Calculated properties

Q: What does LDA+U give for a neutral iodine vacancy defect in Ni₂LiIO₆ (space group R3) (40 atoms per supercell) (remark: doubtful: the run may have ended in a false, metastable or unconverged electronic or spin state)?
A: The total magnetic moment per cell is 2.999 μ_B.

Q: What does GGA-PBEsol give for a neutral calcium vacancy defect in LaCaAsSe (space group R3m) (28 atoms per supercell) (remark: doubtful: the moment doesn't fit the electron count, so bands are partly filled on this k-mesh)?
A: The total magnetic moment per cell is 1.852 μ_B and the largest local magnetic moment (spin contribution) is 0.298 μ_B.

Q: What does HSE give for sulfur replacing chlorine in UPO₄Cl (space group Cmcm) (site fraction 1/4)?
A: The total magnetic moment per cell is 7 μ_B and the largest local magnetic moment (spin contribution) is 1.655 μ_B.

Q: What does GGA-PBEsol give for a neutral In vacancy (site 4 of 7) in In7As3Sb4 (space group Cm) (42-atom cell) (remark: doubtful)?
A: The total magnetic moment per cell is 0.479 μ_B and the largest local magnetic moment (spin contribution) is 0.039 μ_B.

Task: estimate the DFT-LDA result for antimony replacing sulfur (site 6 of 6) in Hg₃Cd₄S₆Se (space group P1) (site fraction 1/12) (remark: doubtful).
Answer: total magnetic moment per cell 0.000 μ_B and largest local magnetic moment (spin contribution) 0.000 μ_B

Task: estimate the r²SCAN result for gold replacing zirconium in monoclinic ZrO₂ (site fraction 1/8).
Answer: total magnetic moment per cell 1 μ_B and largest local magnetic moment (spin contribution) 0.353 μ_B

Q: What does GGA-PBEsol give for carbon replacing oxygen (6-fold site) in ZrBaO₃ (space group I4/mcm) (site fraction 1/24)?
A: The total magnetic moment per cell is 2 μ_B and the largest local magnetic moment (spin contribution) is 1.084 μ_B.

Q: What does DFT-LDA give for Bi substituting for Te (site 1 of 4) in InAl3Te4 (space group P63mc) (1 in 24) (remark: doubtful: the moment doesn't fit the electron count, so bands are partly filled on this k-mesh)?
A: The total magnetic moment per cell is 0.556 μ_B and the largest local magnetic moment (spin contribution) is 0.149 μ_B.

Q: What does GGA-PBEsol give for cerium replacing niobium in palmierite-type Nb₂Ba₃O₈ (site fraction 1/4)?
A: The total magnetic moment per cell is 1 μ_B and the largest local magnetic moment (spin contribution) is 0.232 μ_B.

Task: estimate the DFT-LDA result for a neutral phosphorus vacancy defect (site 5 of 5) in AlGa₆P₅As₂ (space group Cm) (42 atoms per supercell) (remark: doubtful).
Answer: total magnetic moment per cell 0.185 μ_B and largest local magnetic moment (spin contribution) 0.042 μ_B

Task: estimate the vdW-DF-cx result for sulfur replacing iodine in a sheet of Au₂BrI (site fraction 1/9) (remark: doubtful: the moment doesn't fit the electron count, so bands are partly filled on this k-mesh).
Answer: total magnetic moment per cell 0.567 μ_B and largest local magnetic moment (spin contribution) 0.234 μ_B

Task: estimate the r²SCAN+D3(BJ) result for B substituting for C in K2MgC2O6 (space group R-3m) (1 in 8).
Answer: total magnetic moment per cell 1 μ_B and largest local magnetic moment (spin contribution) 0.208 μ_B

Q: What does r²SCAN give for gadolinium replacing tungsten in W₂Ba₃O₉ (space group R3̄c) (site fraction 1/4)?
A: The total magnetic moment per cell is 4 μ_B and the largest local magnetic moment (spin contribution) is 6.823 μ_B.

Task: estimate the GGA-PBEsol result for silicon replacing niobium in cubic pyrochlore Nb₂Ca₂O₇ (site fraction 1/8).
Answer: total magnetic moment per cell 1 μ_B and largest local magnetic moment (spin contribution) 0.216 μ_B

Task: estimate the GGA-PBEsol result for a neutral aluminum vacancy defect in AlGaScN₃ (space group P6₃mc) (36 atoms per supercell) (remark: doubtful: the moment doesn't fit the electron count, so bands are partly filled on this k-mesh).
Answer: total magnetic moment per cell 2.837 μ_B and largest local magnetic moment (spin contribution) 0.478 μ_B

Task: estimate the GGA-PBEsol result for silicon replacing arsenic in Al₂InP₂As (space group P6₃mc) (site fraction 1/8) (remark: doubtful: the moment doesn't fit the electron count, so bands are partly filled on this k-mesh).
Answer: total magnetic moment per cell 0.517 μ_B and largest local magnetic moment (spin contribution) 0.102 μ_B

Q: What does r²SCAN+rVV10 give for Sb substituting for As in CuCo2As2O8 (space group P-1) (1 in 8)?
A: The total magnetic moment per cell is 28 μ_B and the largest local magnetic moment (spin contribution) is 2.645 μ_B.

Q: What does MGGAC give for Ru substituting for Mg in MgC2 (space group P42/mnm) (25% Ru) (remark: doubtful: the moment doesn't fit the electron count, so bands are partly filled on this k-mesh)?
A: The total magnetic moment per cell is 0.800 μ_B and the largest local magnetic moment (spin contribution) is 0.807 μ_B.

Task: estimate the r²SCAN result for a neutral bismuth vacancy defect in BiLaO₃ (space group P2₁/c) (40 atoms per supercell).
Answer: total magnetic moment per cell 1 μ_B and largest local magnetic moment (spin contribution) 0.252 μ_B

Task: estimate the r²SCAN+rVV10 result for a neutral Rb vacancy (10-fold site) in Rb5CoTeO2 (space group P4/mmm) (36-atom cell).
Answer: total magnetic moment per cell 9 μ_B and largest local magnetic moment (spin contribution) 1.911 μ_B

Q: What does r²SCAN0 give for germanium replacing arsenic (site 1 of 2) in Al₃PAs₂ (space group P6₃mc) (site fraction 1/16) (remark: doubtful)?
A: The total magnetic moment per cell is 0.000 μ_B and the largest local magnetic moment (spin contribution) is 0.000 μ_B.

Q: What does N12 give for cesium replacing barium in TaLaBa₂O₆ (space group R3̄) (12.5% Cs doping)?
A: The total magnetic moment per cell is 0.999 μ_B and the largest local magnetic moment (spin contribution) is 0.055 μ_B.

Task: estimate the mTASK result for antimony replacing germanium in ZnMg₃Ge₂O₈ (space group R3̄m) (site fraction 1/4).
Answer: total magnetic moment per cell 0.996 μ_B and largest local magnetic moment (spin contribution) 0.215 μ_B

Task: estimate the r²SCAN+rVV10 result for Ga₂Ag₄Mg₂OF₁₃ (space group P1) (closely spaced impurity pair).
Answer: total magnetic moment per cell 2 μ_B and largest local magnetic moment (spin contribution) 0.526 μ_B